Calculated properties

1. MgTi<sub>4</sub>GeN<sub>4</sub> [No. 194]: DFT (r2SCAN) lowest principal value of ρ<sub>e</sub>-ph at room temperature from the r2SCAN functional 181.92 μΩ·cm, resistivity anisotropy ρ<sub>max</sub>/ρ<sub>min</sub> (r2SCAN) 1.71, ρ<sub>ph</sub>(77 K) from Ziman's formula with r2SCAN 16.65 μΩ·cm, phonon-limited TCR at room temperature 0.445 % per K, τ<sub>Drude</sub> (300 K, r2SCAN) 8.0 fs, r2SCAN plasma frequency 1.70 eV
2. YB<sub>4</sub> [No. 127]: DFT (r2SCAN) lowest principal value of ρ<sub>e</sub>-ph at room temperature from the r2SCAN functional 12.29 μΩ·cm, resistivity anisotropy ρ<sub>max</sub>/ρ<sub>min</sub> (r2SCAN) 1.91, phonon-limited electrical resistivity at 77 K from the Ziman formula 1.56 μΩ·cm, temperature coefficient of the phonon-limited resistivity at room temperature in r2SCAN 0.482 % per K, τ<sub>Drude</sub> (300 K, r2SCAN) 24.0 fs, r2SCAN plasma frequency 3.36 eV
3. Zr<sub>3</sub>B<sub>4</sub>S [No. 187]: DFT (r2SCAN) lowest principal value of ρ<sub>e</sub>-ph at room temperature from the r2SCAN functional 10.81 μΩ·cm, resistivity anisotropy ρ<sub>max</sub>/ρ<sub>min</sub> (r2SCAN) 1.44, ρ<sub>ph</sub>(77 K) from Ziman's formula with r2SCAN 0.76 μΩ·cm, temperature coefficient of the phonon-limited resistivity at room temperature in r2SCAN 0.464 % per K, τ<sub>Drude</sub> (300 K, r2SCAN) 40.1 fs, r2SCAN plasma frequency 3.18 eV
4. La<sub>2</sub>NbRh<sub>3</sub>Be<sub>12</sub> [No. 191]: DFT (r2SCAN) lowest principal value of ρ<sub>e</sub>-ph at room temperature from the r2SCAN functional 16.93 μΩ·cm, resistivity anisotropy ρ<sub>max</sub>/ρ<sub>min</sub> (r2SCAN) 2.62, phonon-limited electrical resistivity at 77 K from the Ziman formula 4.32 μΩ·cm, temperature coefficient of the phonon-limited resistivity at room temperature in r2SCAN 0.396 % per K, τ<sub>Drude</sub> (300 K, r2SCAN) 11.6 fs, r2SCAN plasma frequency 3.83 eV
5. tetragonal Mo<sub>5</sub>Si<sub>3</sub> [No. 140]: DFT (r2SCAN) lowest principal value of ρ<sub>e</sub>-ph at room temperature from the r2SCAN functional 41.55 μΩ·cm, resistivity anisotropy ρ<sub>max</sub>/ρ<sub>min</sub> (r2SCAN) 1.20, ρ<sub>ph</sub>(77 K) from Ziman's formula with r2SCAN 5.30 μΩ·cm, temperature coefficient of the phonon-limited resistivity at room temperature in r2SCAN 0.381 % per K, τ<sub>Drude</sub> (300 K, r2SCAN) 9.4 fs, r2SCAN plasma frequency 3.44 eV
6. ErHgSn [P63/mmc]: DFT (r2SCAN) lowest principal value of ρ<sub>e</sub>-ph at room temperature from the r2SCAN functional 57.63 μΩ·cm, resistivity anisotropy ρ<sub>max</sub>/ρ<sub>min</sub> (r2SCAN) 1.36, ρ<sub>ph</sub>(77 K) from Ziman's formula with r2SCAN 13.77 μΩ·cm, temperature coefficient of the phonon-limited resistivity at room temperature in r2SCAN 0.342 % per K, Drude scattering time τ at room temperature 28.2 fs, r2SCAN plasma frequency 1.66 eV
7. Pd<sub>2</sub>Cu<sub>3</sub> [No. 139]: DFT (r2SCAN) lowest principal value of ρ<sub>e</sub>-ph at room temperature from the r2SCAN functional 2.23 μΩ·cm, resistivity anisotropy ρ<sub>max</sub>/ρ<sub>min</sub> (r2SCAN) 1.05, ρ<sub>ph</sub>(77 K) from Ziman's formula with r2SCAN 0.40 μΩ·cm, temperature coefficient of the phonon-limited resistivity at room temperature in r2SCAN 0.357 % per K, τ<sub>Drude</sub> (300 K, r2SCAN) 54.8 fs, r2SCAN plasma frequency 6.22 eV
8. Ti<sub>2</sub>CO [No. 166]: DFT (r2SCAN) lowest principal value of ρ<sub>e</sub>-ph at room temperature from the r2SCAN functional 11.82 μΩ·cm, resistivity anisotropy ρ<sub>max</sub>/ρ<sub>min</sub> (r2SCAN) 3.44, ρ<sub>ph</sub>(77 K) from Ziman's formula with r2SCAN 0.81 μΩ·cm, temperature coefficient of the phonon-limited resistivity at room temperature in r2SCAN 0.455 % per K, τ<sub>Drude</sub> (300 K, r2SCAN) 9.6 fs, r2SCAN plasma frequency 5.74 eV
9. Hf<sub>4</sub>Si<sub>3</sub>AsTe<sub>4</sub> [No. 25]: DFT (r2SCAN) lowest principal value of ρ<sub>e</sub>-ph at room temperature from the r2SCAN functional 11.99 μΩ·cm
10. Li<sub>4</sub>B<sub>3</sub>C<sub>5</sub> [No. 194]: DFT (r2SCAN) lowest principal value of ρ<sub>e</sub>-ph at room temperature from the r2SCAN functional 7.69 μΩ·cm
11. NiCu4Al5 [C2/m]: DFT (r2SCAN) lowest principal value of ρ<sub>e</sub>-ph at room temperature from the r2SCAN functional 4.23 μΩ·cm
12. HfNb<sub>6</sub>Mo<sub>5</sub> [No. 156]: DFT (r2SCAN) lowest principal value of ρ<sub>e</sub>-ph at room temperature from the r2SCAN functional 15.90 μΩ·cm, resistivity anisotropy ρ<sub>max</sub>/ρ<sub>min</sub> (r2SCAN) 1.20, ρ<sub>ph</sub>(77 K) from Ziman's formula with r2SCAN 2.39 μΩ·cm, temperature coefficient of the phonon-limited resistivity at room temperature in r2SCAN 0.367 % per K, τ<sub>Drude</sub> (300 K, r2SCAN) 7.6 fs, r2SCAN plasma frequency 6.17 eV
13. ordered Ta<sub>0.2</sub>Nb<sub>0.8</sub>Cd [No. 38]: DFT (r2SCAN) lowest principal value of ρ<sub>e</sub>-ph at room temperature from the r2SCAN functional 29.54 μΩ·cm, resistivity anisotropy ρ<sub>max</sub>/ρ<sub>min</sub> (r2SCAN) 3.89, ρ<sub>ph</sub>(77 K) from Ziman's formula with r2SCAN 7.91 μΩ·cm, temperature coefficient of the phonon-limited resistivity at room temperature in r2SCAN 0.351 % per K, τ<sub>Drude</sub> (300 K, r2SCAN) 5.6 fs, r2SCAN plasma frequency 4.53 eV
14. Ni2Be3Si [R3m]: DFT (r2SCAN) lowest principal value of ρ<sub>e</sub>-ph at room temperature from the r2SCAN functional 24.51 μΩ·cm
15. LiMgPt [Cmcm]: DFT (r2SCAN) lowest principal value of ρ<sub>e</sub>-ph at room temperature from the r2SCAN functional 8.11 μΩ·cm, resistivity anisotropy ρ<sub>max</sub>/ρ<sub>min</sub> (r2SCAN) 2.39, ρ<sub>ph</sub>(77 K) from Ziman's formula with r2SCAN 2.05 μΩ·cm, temperature coefficient of the phonon-limited resistivity at room temperature in r2SCAN 0.370 % per K, τ<sub>Drude</sub> (300 K, r2SCAN) 15.5 fs, r2SCAN plasma frequency 5.12 eV
16. Sc<sub>6</sub>ZrN<sub>7</sub> [No. 148]: DFT (r2SCAN) lowest principal value of ρ<sub>e</sub>-ph at room temperature from the r2SCAN functional 12.17 μΩ·cm, resistivity anisotropy ρ<sub>max</sub>/ρ<sub>min</sub> (r2SCAN) 1.10, ρ<sub>ph</sub>(77 K) from Ziman's formula with r2SCAN 0.33 μΩ·cm, phonon-limited TCR at room temperature 0.549 % per K, τ<sub>Drude</sub> (300 K, r2SCAN) 24.8 fs, r2SCAN plasma frequency 3.97 eV
17. NiBeSi [No. 62]: DFT (r2SCAN) lowest principal value of ρ<sub>e</sub>-ph at room temperature from the r2SCAN functional 13.62 μΩ·cm, resistivity anisotropy ρ<sub>max</sub>/ρ<sub>min</sub> (r2SCAN) 1.47, ρ<sub>ph</sub>(77 K) from Ziman's formula with r2SCAN 1.58 μΩ·cm, temperature coefficient of the phonon-limited resistivity at room temperature in r2SCAN 0.415 % per K, τ<sub>Drude</sub> (300 K, r2SCAN) 21.0 fs, r2SCAN plasma frequency 3.81 eV
18. TbVB<sub>4</sub> [No. 65]: DFT (r2SCAN) lowest principal value of ρ<sub>e</sub>-ph at room temperature from the r2SCAN functional 24.70 μΩ·cm, resistivity anisotropy ρ<sub>max</sub>/ρ<sub>min</sub> (r2SCAN) 1.39, ρ<sub>ph</sub>(77 K) from Ziman's formula with r2SCAN 2.14 μΩ·cm, phonon-limited TCR at room temperature 0.479 % per K, τ<sub>Drude</sub> (300 K, r2SCAN) 31.2 fs, r2SCAN plasma frequency 2.28 eV
19. In<sub>6</sub>GaSnO<sub>12</sub> [No. 148]: DFT (r2SCAN) lowest principal value of ρ<sub>e</sub>-ph at room temperature from the r2SCAN functional 13.43 μΩ·cm, resistivity anisotropy ρ<sub>max</sub>/ρ<sub>min</sub> (r2SCAN) 1.02, phonon-limited electrical resistivity at 77 K from the Ziman formula 0.45 μΩ·cm, temperature coefficient of the phonon-limited resistivity at room temperature in r2SCAN 0.533 % per K, τ<sub>Drude</sub> (300 K, r2SCAN) 42.2 fs, r2SCAN plasma frequency 2.93 eV
20. TiNbB4 [P6/mmm]: DFT (r2SCAN) lowest principal value of ρ<sub>e</sub>-ph at room temperature from the r2SCAN functional 6.36 μΩ·cm
21. Hf<sub>2</sub>BeC<sub>2</sub> [No. 160]: DFT (r2SCAN) lowest principal value of ρ<sub>e</sub>-ph at room temperature from the r2SCAN functional 11.40 μΩ·cm, resistivity anisotropy ρ<sub>max</sub>/ρ<sub>min</sub> (r2SCAN) 1.07, ρ<sub>ph</sub>(77 K) from Ziman's formula with r2SCAN 0.98 μΩ·cm, phonon-limited TCR at room temperature 0.492 % per K, τ<sub>Drude</sub> (300 K, r2SCAN) 33.1 fs, r2SCAN plasma frequency 3.51 eV
22. K<sub>3</sub>Ag<sub>2</sub> [No. 15]: DFT (r2SCAN) lowest principal value of ρ<sub>e</sub>-ph at room temperature from the r2SCAN functional 30.88 μΩ·cm
23. Li<sub>2</sub>NdAgBi [No. 129]: DFT (r2SCAN) lowest principal value of ρ<sub>e</sub>-ph at room temperature from the r2SCAN functional 29.79 μΩ·cm, resistivity anisotropy ρ<sub>max</sub>/ρ<sub>min</sub> (r2SCAN) 5.22, ρ<sub>ph</sub>(77 K) from Ziman's formula with r2SCAN 8.11 μΩ·cm, temperature coefficient of the phonon-limited resistivity at room temperature in r2SCAN 0.355 % per K, Drude scattering time τ at room temperature 10.9 fs, r2SCAN plasma frequency 3.31 eV
24. Hf<sub>3</sub>Be<sub>4</sub>C<sub>5</sub> [No. 166]: DFT (r2SCAN) lowest principal value of ρ<sub>e</sub>-ph at room temperature from the r2SCAN functional 11.80 μΩ·cm, resistivity anisotropy ρ<sub>max</sub>/ρ<sub>min</sub> (r2SCAN) 2.64, ρ<sub>ph</sub>(77 K) from Ziman's formula with r2SCAN 0.96 μΩ·cm, phonon-limited TCR at room temperature 0.537 % per K, τ<sub>Drude</sub> (300 K, r2SCAN) 27.9 fs, r2SCAN plasma frequency 3.43 eV